{"compound": "hydroxylated α-cristobalite SiO2(101) with 4.9 single silanols per nm²", "system": "reaction O-Zr(NEtMe)3* + NH3 → O-Zr(NH2)(NEtMe)2* + HNEtMe (co-reactant's ligand exchange; following O-H* + Zr(NEtMe)4 → O-Zr(NEtMe)3* + HNEtMe; the grafted Zr is bonded to one O and one OH of the surface), 1.63 nm² surface cell", "method": "rev-vdW-DF2//r2SCAN+rVV10", "remark": "r2SCAN+rVV10 missed its lab check on barriers; a lower path may exist", "forward reaction barrier from the adsorbed state [eV]": 0.59, "E_TS relative to separated reactants [eV]": -0.16, "E_a,rev (from an intermediate) [eV]": 0.30, "overall energy barrier including desorption (largest rise from any state to a later one) [eV]": 1.28}
{"compound": "bare W(110)", "system": "reaction C6H6N* + H2O → aniline + OH* at a full inhibitor layer of aniline (bound by aniline → C6H6N* + ½ H2; 2.0 per nm²), 1.48 nm² cell", "method": "optB88-vdW//r2SCAN+rVV10", "remark": "r2SCAN+rVV10 missed its lab check on layers' densities and losses; a higher saddle may lie on the way; includes a rearrangement of the surface; the saddle covers only part of the step; the top comes before the co-reactant splits", "transition-state energy relative to the adsorbed state [eV]": 0.59}
{"compound": "Si3N4(0001) (β phase) covered by NH2 at 6.0 per nm² and NH at 6.0 per nm²", "system": "etch step (*N)2(*NH)Si(NH2) + HBr(g) → (*N)2(*NH)SiBr + NH3(g) (HBr replacing NH2), 1.50 nm² surface cell", "method": "HSE06-D3(BJ)//r2SCAN+rVV10", "remark": "r2SCAN+rVV10 missed its lab check on barriers; a higher saddle may lie on the way; the saddle covers only a later part of the step", "ΔE‡ relative to the initial state [eV]": 1.99, "transition state energy with respect to the separated reactants [eV]": 0.73}
{"compound": "vitreous Al2O3", "system": "reaction Al-O + H2 → Al-H + H-O of one molecule with one Al-O bond, representative scissile bond of 1.79 Å, attacked Al center 5-fold coordinated by O, departing O 3-fold by Al, angled 121° and 129° from that bond", "method": "PBE0-D3(BJ) on r2SCAN+rVV10 geometries", "remark": "barely checked against measurements; a learned potential made the glass; probably about 0.2 eV too low, to judge by coupled cluster on molecules; the search is unsure in glasses with a metal; includes the molecule's move from another atom, where it may react more easily; the attacked bond doesn't fully break; a higher saddle may lie on the way", "activation energy relative to the molecule's lowest-energy state next to the bond [eV]": 1.53}
{"compound": "H-covered Si(001)-2×1", "system": "reaction H* + H* → H2(g) (recombinative desorption) at facing atoms of two dimer rows (Si-H and Si-H), 2.36 nm² cell", "method": "RPBE//r2SCAN+rVV10", "remark": "r2SCAN+rVV10 missed its lab check on barriers", "activation energy [eV]": 2.43, "reverse barrier from the adsorbed products [eV]": 0.25}
{"compound": "otherwise H-covered 4H-SiC(000-1)", "system": "reaction SiH3* → SiH2* + H* (decomposition of an adsorbed fragment; the group's H moves to a surface C atom that is two bonds from its site) at two neighbouring top atoms (C-SiH3 and bare C), 0.98 nm² cell", "method": "rev-vdW-DF2//r2SCAN+rVV10", "remark": "r2SCAN+rVV10 missed its lab check on barriers", "activation energy [eV]": 0.60, "backward reaction barrier [eV]": 1.08}
{"compound": "unmodified β-Ga2O3(010) surface", "system": "ligand transfer O* + PCl3 → O-PCl2* + Cl*, which hands Cl to a top Ga atom (originally bonded to 3 O), 1.37 nm² surface cell", "method": "r2SCAN+rVV10", "remark": "not checked against measurements; no saddle was found; the barrier from the intact adsorbed state is unknown; the surface is metastable, as it has a lower form", "ΔE‡ relative to the initial state [eV]": 0.00}
{"compound": "TiN(100) (clean surface)", "system": "reaction [C5H9O2]* + MoCl5 → Cl* + [C5H9O2]MoCl4* at a full inhibitor layer of pivalic acid (bound by tBuCOOH → C5H9O2* + ½ H2; 3.9 per nm²), less one molecule per cell,, 1.78 nm² supercell", "method": "rev-vdW-DF2//r2SCAN+rVV10", "remark": "not checked against measurements; from a constrained structure, not a true saddle; the adsorbed precursor is ionized, so this holds only at about one per cell", "transition-state energy relative to the adsorbed state [eV]": 2.95}
{"compound": "a-Ta2O5 surface, OH coverage 4.7 nm⁻²", "system": "reaction O-HfCl3* + H2O → O-HfCl2(OH)* + HCl (co-reactant's ligand exchange; following O-H* + HfCl4 → O-HfCl3* + HCl; the grafted Hf is bonded to two O and one OH of the surface), 1.27 nm² surface cell", "method": "r2SCAN+rVV10", "remark": "this method missed its lab check on barriers; a lower path may exist; one patch of a glass that a learned potential made; other bonds change too; the barrier may be largely the molecule's release from another site", "forward reaction barrier from the adsorbed state [eV]": 0.84, "E_TS relative to separated reactants [eV]": -0.12, "E_a,rev (from an intermediate) [eV]": 0.72, "overall energy barrier including desorption (largest rise from any state to a later one) [eV]": 1.29}
{"compound": "bare cubic TaN(100), distorted", "system": "reaction MoO2Cl2 → MoOCl2* + O*, 1.54 nm² cell", "method": "r2SCAN+rVV10", "remark": "this method missed its lab check on barriers; a higher saddle may lie on the way; its electronic state is in doubt; other bonds change too; the ideal slab's distortion is peculiar to this cell; the saddle may be that of another motion", "transition-state energy relative to the adsorbed state [eV]": 1.31, "E_TS relative to the separated reactants [eV]": -5.44}
{"compound": "(110) surface of ZnF2", "system": "ligand transfer F* + Hhfac → hfac* + HF, which hands hfac to a top Zn atom (originally bonded to 5 F), 1.65 nm² surface cell", "method": "RPBE//r2SCAN+rVV10", "remark": "r2SCAN+rVV10 missed its lab check on barriers; a lower path may exist; no saddle was found; the product has a lower form", "intrinsic barrier from the adsorbed state [eV]": 0.59, "overall barrier including desorption (largest rise from any state to a later one) [eV]": 1.02}
{"compound": "OH-terminated a-MoO3 (4.1 OH/nm²) as a model for molybdenum native oxide", "system": "reaction RuO4 → RuO4 (which only trades O with the surface, and is left with no bond to it), 1.46 nm² supercell", "method": "ωB97M-V//r2SCAN+rVV10", "remark": "r2SCAN+rVV10 missed its lab check on barriers; from a constrained structure, not a true saddle; one patch of a glass that a learned potential made", "transition-state energy relative to the adsorbed state [eV]": 1.45, "E_TS relative to the separated reactants [eV]": 0.92}
{"compound": "clean platinum (111) surface", "system": "reaction HfCp2Cl2 → Hf(C5H5)2Cl* + Cl* (HfCp2Cl2 = dichlorobis(cyclopentadienyl)hafnium), 1.07 nm² supercell", "method": "rev-vdW-DF2//r2SCAN+rVV10", "remark": "r2SCAN+rVV10 missed its lab check on barriers; a lower, reacted state exists; its electronic state is in doubt; the saddle covers only part of the step; the saddle may be that of another motion", "transition-state energy relative to the adsorbed state [eV]": 0.29}
{"compound": "amorphous TiO2 with 4.1×10¹⁴ OH/cm²", "system": "reaction O-H* + HfCpCl3 → O-Hf(C5H5)Cl2* + HCl (HfCpCl3 = trichloro(cyclopentadienyl)hafnium), 1.46 nm² supercell", "method": "optB88-vdW//r2SCAN+rVV10", "remark": "r2SCAN+rVV10 missed its lab check on barriers; one patch of a glass that a learned potential made", "transition-state energy relative to the adsorbed state [eV]": 0.57, "E_TS relative to the separated reactants [eV]": -1.13}
{"compound": "bare rutile SnO2(110)", "system": "etch step CH3Cl(g) → CH3 (on 1 O) + Cl (on 1 Sn) (CH3Cl breaking its C-Cl bond), 1.29 nm² cell", "method": "RPBE//r2SCAN+rVV10", "remark": "not checked against measurements; sensitive to the slab's thickness", "ΔE‡ relative to the adsorbed reactants [eV]": 1.35, "TS energy relative to isolated reactants [eV]": 1.20, "ΔE‡_rev [eV]": 2.22}
{"compound": "Cl-terminated Ge(001)-(2×1)", "system": "reaction Si (second layer) + Ge (top layer) → Si (top layer) + Ge (second layer) (direct exchange between the top two layers; the two bonded atoms swap places directly, with no adatom or vacancy to help), 2.56 nm² surface cell", "method": "RPBE//r2SCAN+rVV10", "remark": "not checked against measurements", "activation energy [eV]": 2.30, "backward reaction barrier [eV]": 2.63}
{"compound": "hydroxylated m-ZrO2(-111), bridging OH coverage 4.5 nm⁻²", "system": "reaction HfCp2Cl2 → Hf(C5H5)2Cl* + Cl* (HfCp2Cl2 = dichlorobis(cyclopentadienyl)hafnium), 1.33 nm² supercell", "method": "rev-vdW-DF2//r2SCAN+rVV10", "remark": "r2SCAN+rVV10 missed its lab check on barriers; includes a rearrangement of the surface", "transition-state energy relative to the adsorbed state [eV]": 0.18}
{"compound": "hydroxylated monoclinic HfO2(-111), with 2.3 terminal OH and 2.3 bridging OH per nm²", "system": "reaction O-Hf(NMe2)3* + H2O → O-Hf(NMe2)2(OH)* + HNMe2 (co-reactant's ligand exchange; following O-H* + Hf(NMe2)4 → O-Hf(NMe2)3* + HNMe2; the grafted Hf is bonded to two O of the surface), 1.31 nm² cell", "method": "ωB97M-V//r2SCAN+rVV10", "remark": "r2SCAN+rVV10 missed its lab check on barriers; the barrier may be largely the molecule's release from another site", "forward reaction barrier from the adsorbed state [eV]": 1.54, "E_TS relative to separated reactants [eV]": 0.19, "reverse barrier from the adsorbed products [eV]": 1.13}
{"compound": "Ge(100)-(2×1) with OH-Ge-Ge-H dimers, all oriented the same way along the row", "system": "reaction O-H* + SiH3(NiPr2) → O-SiH3* + HNiPr2 (first ligand exchange), 1.28 nm² surface cell", "method": "HSE06-D3(BJ)//r2SCAN+rVV10", "remark": "r2SCAN+rVV10 missed its lab check on barriers; a higher saddle may lie on the way", "forward reaction barrier from the adsorbed state [eV]": 0.53, "E_TS relative to separated reactants [eV]": -0.23}
{"compound": "bare Co(0001)", "system": "reaction Ru(C6H6)(chd) → Ru(chd)* + C6H6* (Ru(C6H6)(chd) = (benzene)(1,3-cyclohexadiene)ruthenium), 0.84 nm² cell", "method": "RPBE//r2SCAN+rVV10", "remark": "r2SCAN+rVV10 missed its lab check on barriers; a higher saddle may lie on the way; crowded by its periodic images; the adsorbed molecule has a nearly broken bond; the saddle may be that of another motion", "transition-state energy relative to the adsorbed state [eV]": 0.49}
{"compound": "otherwise clean GaN(10-10)", "system": "reaction H* + H* → H2(g) (recombinative desorption) at two bonded surface atoms (Al-H and N-H), 1.32 nm² cell", "method": "ωB97M-V//r2SCAN+rVV10", "remark": "r2SCAN+rVV10 missed its lab check on barriers", "activation energy [eV]": 2.12, "reverse barrier from the adsorbed products [eV]": 0.59}
{"compound": "clean (111) surface of iridium", "system": "etch step NF3(g) → F (on 1 Ir) + NF2 (on 1 Ir) (NF3 breaking its N-F bond), 1.02 nm² surface cell", "method": "rev-vdW-DF2//r2SCAN+rVV10", "remark": "not checked against measurements", "intrinsic barrier from the adsorbed state [eV]": 0.03, "transition state energy with respect to the separated reactants [eV]": -0.22, "backward reaction barrier [eV]": 1.62, "overall barrier (largest rise from any state to a later one) [eV]": 0.03}
{"compound": "otherwise clean InP(001)-2×4 with mixed dimers", "system": "reaction AsH2C(CH3)3(g) + CH3* → AsHC(CH3)3* + CH4(g) (exchange with a surface group; the molecule's H atom bonds to the surface group's C atom, and the rest of the molecule stays on the surface) at a surface In atom, a neighbouring P bears H, 2.77 nm² cell", "method": "HSE06-D3(BJ)//r2SCAN+rVV10", "remark": "not checked against measurements; a higher saddle may lie on the way; the barrier may be largely the molecule's release from another site", "forward reaction barrier from the adsorbed state [eV]": 1.80, "E_TS relative to separated reactants [eV]": 0.70, "reverse barrier from the adsorbed products [eV]": 2.37, "overall energy barrier including desorption (largest rise from any state to a later one) [eV]": 1.80}
{"compound": "Al(111) with 0.9 Cl/nm² on the terrace", "system": "etch step *Al + *Cl → AlCl(g) (the Al is an adatom, and takes Cl from the terrace), 1.10 nm² surface cell", "method": "r2SCAN+rVV10", "remark": "not checked against measurements; the saddle may be that of another motion", "activation energy [eV]": 0.06, "reverse barrier from the adsorbed products [eV]": 0.12, "overall barrier including desorption (largest rise from any state to a later one) [eV]": 1.28}